Calculated properties

1. Cu₈Ga₂Al (space group C2/m): r2SCAN mean on site force constant (Cu) 101 N/m, mean on site force constant (Ga) 114 N/m, mean on site force constant (Al) 122 N/m
2. perovskite Mn₂FeSbO₆: r²SCAN+U mean on site force constant (Mn) 131 N/m, mean on site force constant (Fe) 221 N/m, mean on site force constant (Sb) 565 N/m, mean on site force constant (O) 197 N/m
3. Bi2CuIrO8 (space group Cmmm): r2SCAN mean on site force constant (Bi) 292 N/m, mean on site force constant (Cu) 159 N/m, mean on site force constant (Ir) 560 N/m, mean on site force constant (O) 167 N/m
4. CuZnF₆ (space group R3̄): r2SCAN mean on site force constant (Cu) 477 N/m, mean on site force constant (Zn) 210 N/m, mean on site force constant (F) 111 N/m
5. Li8GeO6 (space group P63cm): r2SCAN mean on site force constant (Li) 89 N/m, mean on site force constant (Ge) 615 N/m, mean on site force constant (O) 206 N/m
6. K₂BaTa₂O₇ (space group I4/mmm): r2SCAN mean on site force constant (K) 46 N/m, mean on site force constant (Ba) 143 N/m, mean on site force constant (Ta) 491 N/m, mean on site force constant (O) 195 N/m
7. CoSiO₃ orthopyroxene: r²SCAN+U mean on site force constant (Co) 181 N/m, mean on site force constant (Si) 716 N/m, mean on site force constant (O) 323 N/m
8. ordoñezite (ZnSb₂O₆): r2SCAN mean on site force constant (Zn) 150 N/m, mean on site force constant (Sb) 561 N/m, mean on site force constant (O) 246 N/m
9. Sr₃Al₂MoO₉ (space group P3̄m1): r2SCAN mean on site force constant (Sr) 122 N/m, mean on site force constant (Al) 286 N/m, mean on site force constant (Mo) 626 N/m, mean on site force constant (O) 216 N/m
10. NaLiPb₂Br₆ (space group R3): r²SCAN+rVV10 mean on site force constant (Na) 36 N/m, mean on site force constant (Li) 18 N/m, mean on site force constant (Pb) 60 N/m, mean on site force constant (Br) 41 N/m
11. RbPb₂Br₅ (space group I4/mcm): r²SCAN+rVV10 mean on site force constant (Rb) 24 N/m, mean on site force constant (Pb) 53 N/m, mean on site force constant (Br) 43 N/m
12. In₂SbP (space group I4̄2d): r²SCAN+rVV10 mean on site force constant (In) 125 N/m, mean on site force constant (Sb) 140 N/m, mean on site force constant (P) 154 N/m
13. Sr₄FeNbO₈ (space group Cmmm): r²SCAN+U mean on site force constant (Sr) 108 N/m, mean on site force constant (Fe) 255 N/m, mean on site force constant (Nb) 500 N/m, mean on site force constant (O) 162 N/m
14. NaSmS₂ (space group R3̄m): r2SCAN mean on site force constant (Na) 30 N/m, mean on site force constant (Sm) 137 N/m, mean on site force constant (S) 95 N/m
15. CuCoCrO₄ (space group P4₁22): r²SCAN+U mean on site force constant (Cu) 129 N/m, mean on site force constant (Co) 472 N/m, mean on site force constant (Cr) 371 N/m, mean on site force constant (O) 252 N/m
16. CrH₁₆C₈O₂Br₂ (space group P1̄): r²SCAN+rVV10 mean on site force constant (Cr) 149 N/m, mean on site force constant (H) 228 N/m, mean on site force constant (C) 801 N/m, mean on site force constant (O) 424 N/m, mean on site force constant (Br) 53 N/m
17. CsYbS₂ (space group R3̄m): r²SCAN+rVV10 mean on site force constant (Cs) 37 N/m, mean on site force constant (Yb) 126 N/m, mean on site force constant (S) 88 N/m
18. MnAlCrO₄ spinel (space group Imma): r²SCAN+U mean on site force constant (Mn) 188 N/m, mean on site force constant (Al) 297 N/m, mean on site force constant (Cr) 388 N/m, mean on site force constant (O) 249 N/m
19. LaGaTeO₆ (space group P3̄1c): r2SCAN mean on site force constant (La) 151 N/m, mean on site force constant (Ga) 285 N/m, mean on site force constant (Te) 765 N/m, mean on site force constant (O) 225 N/m
20. ThB₂O₅ (space group C2/c): r2SCAN mean on site force constant (Th) 304 N/m, mean on site force constant (B) 641 N/m, mean on site force constant (O) 348 N/m
21. ZnMnGeO₄ (space group Pnma): r²SCAN+U mean on site force constant (Zn) 132 N/m, mean on site force constant (Mn) 132 N/m, mean on site force constant (Ge) 577 N/m, mean on site force constant (O) 222 N/m
22. V₃Co₂₀B₆ (space group Fm3̄m): r2SCAN mean on site force constant (V) 128 N/m, mean on site force constant (Co) 205 N/m, mean on site force constant (B) 181 N/m
23. Na₂CrO₄ (space group Cmcm): r2SCAN mean on site force constant (Na) 48 N/m, mean on site force constant (Cr) 1027 N/m, mean on site force constant (O) 268 N/m
24. CrP₂S₆ (space group R3): r²SCAN+rVV10 mean on site force constant (Cr) 147 N/m, mean on site force constant (P) 314 N/m, mean on site force constant (S) 141 N/m
25. MgTi2O4 (space group I41/a): r²SCAN+U mean on site force constant (Mg) 180 N/m, mean on site force constant (Ti) 284 N/m, mean on site force constant (O) 200 N/m
26. LaB₂C₂ (space group P4/mbm): r2SCAN mean on site force constant (La) 144 N/m, mean on site force constant (B) 361 N/m, mean on site force constant (C) 391 N/m
27. CoMnO4 (space group Pmc21): r²SCAN+U+rVV10 mean on site force constant (Co) 516 N/m, mean on site force constant (Mn) 449 N/m, mean on site force constant (O) 252 N/m
28. Ni₇Pt (space group Fm3̄m): r2SCAN mean on site force constant (Ni) 149 N/m, mean on site force constant (Pt) 268 N/m
29. Ba2CdBr6 (space group P21/c): r²SCAN+rVV10 mean on site force constant (Ba) 60 N/m, mean on site force constant (Cd) 80 N/m, mean on site force constant (Br) 49 N/m
30. PbFeP2O7 (space group P21/c): r²SCAN+U mean on site force constant (Pb) 81 N/m, mean on site force constant (Fe) 163 N/m, mean on site force constant (P) 991 N/m, mean on site force constant (O) 342 N/m
31. YMg2Cr3S8 (space group R-3m): r2SCAN mean on site force constant (Y) 164 N/m, mean on site force constant (Mg) 103 N/m, mean on site force constant (Cr) 172 N/m, mean on site force constant (S) 137 N/m
32. KInBr₃ (space group P3̄): r²SCAN+rVV10 mean on site force constant (K) 24 N/m, mean on site force constant (In) 132 N/m, mean on site force constant (Br) 54 N/m